Calculated properties

hybrid DFT (HSE06) predicts that AlGaCu₂S₄ (I4̄) has a calculated lowest direct bandgap of 2.65 eV and a bandgap calculated with spin–orbit coupling (SOC) of 2.65 eV.
hybrid DFT (HSE06) predicts that SnScCuS₃ (Cmc2₁) has a calculated lowest direct bandgap of 2.14 eV and a bandgap calculated with spin–orbit coupling (SOC) of 1.90 eV.
hybrid DFT (HSE06) predicts that scandium(III) selenite (P6₃/m) has a calculated lowest direct bandgap of 5.83 eV and a bandgap calculated with spin–orbit coupling (SOC) of 5.71 eV.
hybrid DFT (HSE06) predicts that La2Hf2O7 (P21/c) has a calculated lowest direct bandgap of 5.30 eV.
hybrid DFT (HSE06) gives Mn₂Zn₄K₂Si₄O₁₅ (Imm2) a calculated lowest direct bandgap of 3.20 eV, a density of 3.57 g/cm^3 and a ΔE vs. competing phases of 3 meV/atom.
hybrid DFT (HSE06) predicts that Ba5Ge2N6 (C2/c) has a calculated lowest direct bandgap of 2.32 eV, a bandgap calculated with spin–orbit coupling (SOC) of 2.30 eV, a density of 5.82 g/cm^3 and a ΔE vs. competing phases of -8 meV/atom.
hybrid DFT (HSE06) gives YAgW2O8 (C2/m) a calculated lowest direct bandgap of 4.53 eV and a bandgap calculated with spin–orbit coupling (SOC) of 4.43 eV.
hybrid DFT (HSE06) predicts that Ga₃O₇As (R3m) has a calculated lowest direct bandgap of 4.78 eV and a bandgap calculated with spin–orbit coupling (SOC) of 4.70 eV.
r²SCAN+U+rVV10 predicts that copper(II) hexafluorotitanate (P1̄) has a calculated lowest direct bandgap of 2.87 eV.
hybrid DFT (HSE06) predicts that PdPrKO₃ (C2/m) (remark: 4f levels left out) has a calculated lowest direct bandgap of 2.56 eV.
hybrid DFT (HSE06) predicts that Zr₂HfSe₆ (P3̄m1) has a calculated lowest direct bandgap of 1.86 eV and a bandgap calculated with spin–orbit coupling (SOC) of 0.93 eV.
hybrid DFT (HSE06) predicts that Ir₄BiBa₅O₁₈ (P1) has a calculated lowest direct bandgap of 1.82 eV.